Calculated properties

Q: What does PBEsol give for cubic YMnNi₄ in F-43m, cubic?
A: The enthalpy of formation is -0.24 eV atom⁻¹.

Task: estimate the PBEsol result for hexagonal TiPdGe in P-62m, hexagonal (uniaxial strain ε = +2.4% along [0001]).
Answer: density of states within about 0.2 eV of the Fermi energy 0.584 states/eV per atom, ΔE vs. the undeformed cell 3.417 meV/atom and uniaxial stress (+ tensile, − compressive) 2.803 GPa